Task: estimate the PBEsol result for a (001)-oriented surface of orthorhombic cobalt monogermanide [No. 62] (9.1 Å film).
Answer: work function 4.6 eV

Task: estimate the PBEsol result for a (110)-oriented surface of cubic CoCuAl$_{2}$ [No. 225] (4.1 Å film).
Answer: work function 4.7 eV

Q: What does HSE06 give for a (100)-cut slab of Pt$_{2}$Pd$_{3}$Zn$_{2}$ (about 13 Å thick (on the ordered crystal's own axes), with Au for the outermost Pd)?
A: The work function is 4.9 eV.

Q: What does r2SCAN give for a (101)-oriented surface of tetragonal Mn$_{2}$Al [No. 139] (10.5 Å film) (remark: doubtful)?
A: The work function is 4.1 eV.

Task: estimate the PBEsol result for a (001)-cut slab of ScPdGa (about 8 Å thick, with Al for the outermost Ga).
Answer: work function 4.3 eV

Q: What does r2SCAN give for a (001)-cut slab of VW (about 9 Å thick ({110} on the underlying cubic axes))?
A: The work function is 4.9 eV.

Task: estimate the HSE06 result for a (10$\bar{1}$0)-oriented surface of hexagonal NbCrSi [No. 189] (5.7 Å film).
Answer: work function 4.2 eV

Q: What does HSE06 give for a (101)-oriented surface of tetragonal Ca$_{5}$Ag$_{4}$Zn [No. 123] (3.6 Å film)?
A: The work function is 3.1 eV.